| crystal | symmetry | functional | energy relative to the R32 order [meV/atom] |
|---|---|---|---|
| rhombohedral ScLuO3 | #148 | PBE | -7.186 |
| GaAlO3 | R3 | PBE | -1.452 |